formula	symmetry	case	theory	remark	result
SiC	P63mc	interstitial Li at the Si core of the basal 30° Shockley partial, 4H polytype, Burgers vector 1/3⟨1-100⟩, line along ⟨11-20⟩, glide plane (0001), core structure: glide set, with its core atoms paired along the line, one defect per 12.3 Å of line	r²SCAN	this method missed its lab check in Si	segregation energy to the dislocation with EF at VBM + 0.44 eV, sign chosen so that positive means attraction 0.86 eV; segregation energy to the dislocation with EF at VBM + 2.44 eV, sign chosen so that positive means attraction 0.86 eV
Si	Fd3̄m, no. 227	Ga on an interstitial site at the Shockley partial with a 90° angle between Burgers vector and dislocation line, Burgers vector 1/6⟨112⟩, line along ⟨110⟩, glide plane (111), core structure: glide set, with the single-period reconstruction, one defect per 15.4 Å of line	HSE06 on r2SCAN geometries	the same calculation in r2SCAN missed its lab check; the clean core has a lower form, which was corrected for	defect–dislocation interaction energy at EF = Eg/2 above the VBM, attraction counted as positive, charge 0 at the core and +1 in bulk 0.97 eV; defect–dislocation binding energy for q = +1, positive for attraction 0.92 eV
AlSb	F4̄3m, no. 216	zinc interstitial at the Sb-core 30-degree Shockley partial, Burgers vector 1/6⟨112⟩, line along ⟨110⟩, glide plane (111), core structure: glide set, with its core atoms paired along the line, one defect per 17.5 Å of line	r²SCAN	this method missed its lab check in Si	segregation energy to the dislocation with EF at VBM + 0.14 eV, sign chosen so that positive means attraction 1.16 eV; segregation energy to the dislocation with EF at VBM + 0.78 eV, sign chosen so that positive means attraction 1.41 eV
GaP	F4̄3m, no. 216	O_P at the P core of the 30° Shockley partial dislocation, Burgers vector 1/6⟨112⟩, line along ⟨110⟩, glide plane (111), core structure: glide set, with its core atoms paired along the line, one defect per 15.4 Å of line	HSE06 on r2SCAN geometries	the same calculation in r2SCAN missed its lab check in Si; includes the potential of a charged line, which depends on the cell	defect–dislocation interaction energy at EF = Eg/2 above the VBM, attraction counted as positive, charge -1 at the core and +1 in bulk 1.95 eV; defect–dislocation binding energy for q = +1, positive for attraction 0.51 eV; defect–dislocation binding energy for q = -1, positive for attraction 2.58 eV
GaN	P6₃mc, no. 186	calcium on the gallium sublattice at a threading edge dislocation with b = 1/3⟨11-20⟩, Burgers vector 1/3⟨11-20⟩, line along [0001], glide plane (1-100), core structure: 5/7 ring, one defect per 10.4 Å of line	r²SCAN	this method missed its lab check in Si	segregation energy to the dislocation with EF at VBM + 1.14 eV, sign chosen so that positive means attraction 2.16 eV; segregation energy to the dislocation with EF at VBM + 1.99 eV, sign chosen so that positive means attraction 2.03 eV
Ge	Fd3̄m, no. 227	selenium impurity on a germanium site at a pure-edge Lomer dislocation, Burgers vector 1/2⟨110⟩, line along ⟨110⟩, glide plane (001), core structure: 5/7 ring, one defect per 16.1 Å of line	r²SCAN	this method missed its lab check in Si; may be much too strong, as the cell's other dislocations add to the shear; the crystal between the cell's cores is strongly sheared	defect–dislocation binding energy for q = 0, positive for attraction 1.30 eV
InP	F4̄3m, no. 216	Be substituting for In at the In-core 60° perfect dislocation, Burgers vector 1/2⟨110⟩, line along ⟨110⟩, glide plane (111), core structure: glide set, with a 5/7 ring and a single period, one defect per 16.7 Å of line	r²SCAN	this method missed its lab check in Si; includes the potential of a charged line, which depends on the cell	segregation energy to the dislocation with EF at VBM + 0.22 eV, sign chosen so that positive means attraction 0.61 eV; segregation energy to the dislocation with EF at VBM + 0.89 eV, sign chosen so that positive means attraction 0.50 eV
GaAs	F4̄3m, no. 216	Ge substituting for Ga at the Ga-core 60° perfect dislocation, Burgers vector 1/2⟨110⟩, line along ⟨110⟩, glide plane (111), core structure: glide set, with a 5/7 ring and a single period, one defect per 16.0 Å of line	r²SCAN	this method missed its lab check in Si; includes the potential of a charged line, which depends on the cell	segregation energy to the dislocation with EF at VBM + 0.16 eV, sign chosen so that positive means attraction 0.28 eV; segregation energy to the dislocation with EF at VBM + 0.72 eV, sign chosen so that positive means attraction 1.18 eV
Nb	Im3̄m, no. 229	Sn_Nb at the 1/2⟨111⟩ screw dislocation, b = 1/2⟨111⟩, ξ ∥ ⟨111⟩, defect repeated periodically every 8.5 Å along the line	RPBE on PBEsol geometries	the same calculation in r2SCAN missed its lab check in other metals; only the best place tried, as it's hardly bound or is repelled	segregation energy to the dislocation, sign chosen so that positive means attraction -0.04 eV
ZnTe	F-43m	interstitial H at the Te core of the 30° Shockley partial, Burgers vector 1/6⟨112⟩, line along ⟨110⟩, glide plane (111), lowest core structure found, one defect per 17.3 Å of line	HSE06 on r2SCAN geometries	the same calculation in r2SCAN missed its lab check in Si; includes the potential of a charged line, which depends on the cell	defect–dislocation binding energy for q = +1, positive for attraction 1.46 eV; defect–dislocation binding energy for q = -1, positive for attraction 0.09 eV
Ta	Im3̄m, no. 229	substitutional Ga on the Ta site at the 1/2⟨111⟩ 71° mixed dislocation, b = 1/2⟨111⟩, line direction ⟨111⟩, slip plane (110), defect spacing of 8.5 Å along the line	RPBE on PBEsol geometries	the same calculation in r2SCAN missed its lab check	segregation energy to the dislocation, sign chosen so that positive means attraction 0.68 eV
W	Im3̄m, no. 229	substitutional Ta on the W site at the 1/2⟨111⟩ 71° mixed dislocation, b = 1/2⟨111⟩, line direction ⟨111⟩, slip plane (110), defect spacing of 8.2 Å along the line	r2SCAN on PBEsol geometries	this method missed its lab check	segregation energy to the dislocation, sign chosen so that positive means attraction 0.27 eV
AlN	P63mc	interstitial Na at the threading screw (c-type) dislocation, Burgers vector [0001], line along [0001], lowest core structure found, one defect per 10.0 Å of line	HSE06 on r2SCAN geometries	the same calculation in r2SCAN missed its lab check in Si; the core shifts or is rebuilt, so it depends on the defects' spacing	defect–dislocation interaction energy at EF = Eg/2 above the VBM, attraction counted as positive, charge -1 at the core and +1 in bulk 3.88 eV; defect–dislocation binding energy for q = +1, positive for attraction 3.73 eV; defect–dislocation binding energy for q = -1, positive for attraction 8.89 eV
BAs	F-43m	C on As's site at the As core of the 90° Shockley partial, Burgers vector 1/6⟨112⟩, line along ⟨110⟩, glide plane (111), core structure: glide set, with the double-period reconstruction, one defect per 13.5 Å of line	HSE06 on r2SCAN geometries	the same calculation in r2SCAN missed its lab check in Si; includes the potential of a charged line, which depends on the cell	segregation energy to the dislocation with EF at VBM + 0.13 eV, sign chosen so that positive means attraction 1.31 eV; segregation energy to the dislocation with EF at VBM + 0.89 eV, sign chosen so that positive means attraction 1.31 eV
AlAs	F-43m	O on As's site at the Al core of the 90° Shockley partial, Burgers vector 1/6⟨112⟩, line along ⟨110⟩, glide plane (111), core structure: glide set, with the double-period reconstruction, one defect per 16.1 Å of line	dielectric-dependent r2SCAN hybrid on r2SCAN geometries	the same calculation in r2SCAN missed its lab check in Si; includes the potential of a charged line, which depends on the cell	defect–dislocation binding energy for q = +1, positive for attraction 1.52 eV
Rh	Fm3̄m, no. 225	He interstitial at the 1/2⟨110⟩ edge dislocation, b = 1/2⟨110⟩, line direction ⟨112⟩, slip plane (111), defect spacing of 9.3 Å along the line	RPBE on PBEsol geometries	the same calculation in r2SCAN missed its lab check in other metals	segregation energy to the dislocation, sign chosen so that positive means attraction 1.75 eV